Simulation summary

neutral H atom interacting with a neutral I atom in vacuum, lowest electronic state found, relative to the separated-atom limit | scalar-relativistic r2SCAN (remark: not checked against measurements) | pair potential V(r) at r = 0.6 Å: 75.18 eV | pair potential V(r) at r = 0.7 Å: 45.54 eV | pair potential V(r) at r = 0.8 Å: 27.08 eV | pair potential V(r) at r = 0.9 Å: 15.27 eV | pair potential V(r) at r = 1 Å: 7.706 eV | pair potential V(r) at r = 1.1 Å: 2.923 eV
AlN(0001) with Al on-top site coverages θ(OH) = 0.75 and θ(H2O) = 0.25, band of the Al-O stretch of OH2 bonded to Al (mixed with the motion of the slab's own bonds; 2 modes per cell), in-plane cell area of 1.0 nm² | r2SCAN+rVV10 (remark: not checked against measurements; the slab has an unscreened polarization field; noisy force constants) | IR intensity per cell with the field normal to the surface: 9.3 km/mol
oxidation of the Ge–Si bond in the SiGe cluster model Ge(SiH3)(OH)2-SiH3 by Br2 in aqueous solution, one-step oxidation pathway at c_etchant = 1 M, model with 3 additional explicit H₂O | ωB97M-V/SMD//B3LYP-D4 (remark: this method missed its lab check) | electronic energy ΔE of the prereaction complex referenced to the free reactants: -42.4 kJ mol⁻¹ | electronic energy of the transition state relative to the separated reactants (Ge-Br forms, Si-Br forms, Ge-Si breaks and Br-Br breaks): 27.4 kJ/mol | product complex (PC) electronic energy relative to infinitely separated reactants: -367.3 kJ mol⁻¹
non-crystalline Ga-Zn oxide of metal composition Ga:Zn = 5:1, O atom (neighbours Ga at 1.97 Å (which has 5 O), Ga at 1.97 Å (5 O), Ga at 2.03 Å (4 O), Zn at 2.14 Å (5 O); 2.9 Å from the defect) at an O vacancy (charge +1; the missing O was bonded to 2 Ga and 2 Zn; nearest metals Ga at 2.0 Å, Ga at 2.1 Å, Zn at 2.5 Å, Zn at 2.7 Å and Ga at 3.1 Å) | DFT (r2SCAN) (remark: a learned potential made the glass; this form is never the stable one in HSE06) | s-orbital spin population in the atom's PAW sphere: 0.012 electrons | p spin population ρp inside the atom's PAW sphere: 0.054 electrons
reaction AlH2(Me-amd)* → AlH(Me-amd)* + H* on Ir(111), Me-amd: N,N'-dimethylacetamidinate | r2SCAN+rVV10//rev-vdW-DF2 (remark: the same calculation in rev-vdW-DF2 missed its lab check) | transition-state energy relative to the gas-phase reactant: -4.67 eV
zincblende Ga0.75Sc0.25N with 8.33% Gd cation substitution, fully relaxed, single Ga32Sc12Gd4N48 SQS | DFT (r2SCAN) (remark: not checked against measurements) | lattice parameter a: 4.661 angstrom
a 6-atom Rh cluster on monolayer MoTe2, lowest form found, unreacted with the surface | DFT (PBEsol) (remark: the same calculation in r2SCAN+rVV10 missed its lab check; rests on an intact structure that is metastable against reacting with the surface) | binding energy per atom relative to isolated adatoms (positive = bound): 0.75 eV | single-atom removal energy, referenced to an isolated adatom on the surface: 1.12 eV | formation energy per atom with respect to bulk metal: 2.00 eV | average binding energy per atom of the supported cluster, free-atom reference (positive = bound): 4.68 eV | fragmentation energy into adsorbed clusters of 4 and 2 atoms: 0.41 eV | fragmentation energy into adsorbed clusters of 3 and 3 atoms: 2.13 eV
β-phase Si3N4 (0001) surface with areal densities of 6.0 NH2/nm² and 6.0 NH/nm², band of the antisymmetric N-H stretch of NH2 bonded to Hf (one mode per cell) at the reacting site after the step N-HfCl3* + NH3 → N-HfCl2(NH2)* + HCl (earlier: HfCl4 binds at N-H and loses Cl as HCl), in-plane cell area of 1.5 nm² | r2SCAN+rVV10 (remark: not checked against measurements; the product may have lower forms) | IR intensity per cell with the field normal to the surface: 0.0 km/mol
Br2 on 2×1-reconstructed Si0.5Ge0.5(100) with both atoms of each dimer capped by one H, coverage 0.82 per nm², reacted: split into Br (on Ge) and Br (on Si), 1 Br-Br bond opened | r2SCAN+rVV10 (remark: not checked against measurements; one random arrangement of the alloy; other products may be lower) | adsorption energy of the reacted state relative to the gas-phase molecule (negative if exothermic): -2.73 eV
freestanding (001)-oriented Hf0.5Zr0.5O2 thin film 8 cation layers thick, cut from the ferroelectric orthorhombic Pca2_1 phase, c-axis polarization, alternating hafnium and zirconium planes, uptake of 2 H2O per face, negative face gaining 1 H⁺ from the positive face, both per 26 Å² cell | HSE06 on r2SCAN+rVV10 geometries (remark: not checked against measurements; sensitive to the arrangement of H) | vacuum level of the positively polarized surface relative to the negatively polarized surface: 0.88 eV
amorphous SiO2 surface at a coverage of 4.1 OH per nm², surface O atom (bonded to Si, and to Si of the adsorbate; 0.7 Å below the adsorbate-free surface's top heavy atom; one of 3 alike) beside the adsorbed product of the step O-H* + (O)2Si(SiCl3)Cl* → (O)3Si(SiCl3)* + HCl (earlier: Si2Cl6 binds at O-H and loses Cl as HCl, then the grafted group loses Cl as HCl to another O-H; SiCl3 = trichlorosilyl), adsorption density 0.69 nm⁻² | r2SCAN+rVV10 (remark: one small patch, and a learned potential made the glass; the surface is metastable, as it has a lower form; the product may have lower forms) | d_O-Si: 1.68 angstrom | interatomic distance of the O-Si bond (substrate to adsorbate): 1.66 angstrom
NH-terminated TiN(111) (a full NH monolayer on the sites of the next N layer), butanethiol adsorbed, A = 0.93 nm² per cell | transition-state theory on rev-vdW-DF2//r2SCAN+rVV10 (remark: not checked against measurements) | lg(k_des/s⁻¹), molecular desorption, T = 150 °C: 12.2
gaseous BMe3, name: trimethylborane | ωB97X-D3(BJ) | charge on the B atom from Hirshfeld population analysis (HPA): 0.20 e | charge per CH3 ligand (Hirshfeld): -0.07 e
one Kr atom on substrate-free graphene with a hexagonal six-vacancy cluster and O_C substitutions at its 6 rim sites, in the van der Waals well | r2SCAN+rVV10 | distance from the centre plane of the sheet: 2.19 angstrom | in-plane radial distance r from the defect center: 0.00 angstrom | Kr Bader charge: 0.01 e | shortest distance between the guest Kr and the O atoms of the sheet: 3.58 angstrom | maximal single-atom displacement in the host sheet: 0.01 angstrom | net spin magnetisation: 0.00 μ_B
amorphous MoN, without spin, neighbours within 0.45 Å of the summed covalent radii | DFT (r2SCAN) (remark: a learned potential made the glass) | average Mo–Mo bond length: 3.01 angstrom | average Mo-N interatomic distance between neighbors: 2.10 angstrom
PCl3/hydroxylated anatase TiO2(001), terminal OH density 4.7 nm⁻², associative (non-dissociative) adsorption at 0.78 nm⁻² | r2SCAN+rVV10 (remark: the real surface's reconstruction is left out) | O-H(surf)···Cl hydrogen bond length (shortest, H···Cl): 2.44 angstrom | largest change in P-Cl bond length on adsorption: 0.034 angstrom
gas-phase ion-pair formation e⁻ + Al(MeCp)Me → AlMe⁺ + MeCp⁻ + e⁻ | PBE0-D3(BJ)//ωB97X-D3(BJ) (remark: not checked against measurements) | thermochemical threshold Eth(0 K): 8.17 eV
an adlayer of atomic C on Si-terminated hexagonal MoSi2(10-11), 1.07 nm² cell | rev-vdW-DF2 (remark: the surface itself rearranges; lies above a mixture of thinner and denser layers in rev-vdW-DF2) | Φ at 9.4 adsorbates per nm²: 4.50 eV | average net Bader charge on each adsorbate at 9.4 nm^-2: -2.24 e
H solutes at the symmetric Σ11 (113)[1-10] tilt boundary in fcc Rh, solute coverage of 1.19 nm⁻² | DFT (PBEsol) (remark: the same calculation in r2SCAN missed its lab check) | minimum segregation energy over all sites, relative to the most stable bulk Rh site (negative if bound): -0.18 eV
gas-phase reaction GaMe2(CF3) → GaMe2 + CF3 | a collision-limit estimate on PBE0-D3(BJ) (remark: not checked against measurements) | log₁₀ of the upper-bound high-pressure-limit rate coefficient in s⁻¹ at 200 °C: -15.4 | log₁₀ of the upper-bound high-pressure-limit rate coefficient in s⁻¹ at 300 °C: -9.6 | log₁₀ of the upper-bound high-pressure-limit rate coefficient in s⁻¹ at 400 °C: -5.5
clean CoSi2(111) surface with Si–Co–Si trilayer termination, surface Co atom (bonded to 7 Si, and to O of the adsorbate; 0.6 Å below the adsorbate-free surface's top heavy atom) beside reacted H2O2 (split into OH (on Si) and OH (on Co and Si)), adsorption density 0.91 nm⁻² | r2SCAN on r2SCAN+rVV10 geometries (remark: other products may be lower) | Co Bader charge (ground state): -0.84 e | atoms-in-molecules (AIM) charge on Co with the core vacancy present and its charge counted: -0.59 e
Ta-doped SnO2 (P42/mnm, 4.17% of Sn sites substituted, 1.1×10²¹ cm⁻³), periodic dopants in charge state q = 0, undoped lattice parameters from r2SCAN, w/o SOC | DFT (r2SCAN) (remark: the same calculation in HSE06 missed its lab check; the Fermi level is uncertain) | εF − εv: 3.146 eV | energy upshift ΔE of the fundamental absorption edge: 1.552 eV
tetragonal (P42/nmc) ZrO2 with La on 6.25% of the cation sites and V on 6.25% of the cation sites, stress-free, one quasi-random Zr28La2V2O64 cell | DFT (LDA) (remark: not checked against measurements) | smallest of the three pseudocubic lattice parameters: 5.055 angstrom | second-longest pseudocubic lattice parameter: 5.106 angstrom | longest edge of the pseudocubic cell: 5.120 angstrom
W(110) (clean surface), reaction [C4H9N]H* + HfCl4 → [C4H9N]HfCl3* + HCl at a full inhibitor layer of butylamine (bound by BuNH2 → C4H10N* + ½ H2; 6.1 per nm²), 1.48 nm² surface unit cell, gas-phase pressure of 10 Pa | transition-state theory on optB88-vdW//r2SCAN+rVV10 (remark: not checked against measurements; from a constrained structure, not a true saddle; the final products' energy is unknown; with estimated vibrations) | log₁₀ of the net reaction rate per surface site (s⁻¹) at 150 °C, side reactions ignored: -53.7 | log₁₀ of the net reaction rate per surface site (s⁻¹) at 250 °C, side reactions ignored: -43.6 | log₁₀ of the net reaction rate per surface site (s⁻¹) at 350 °C, side reactions ignored: -36.7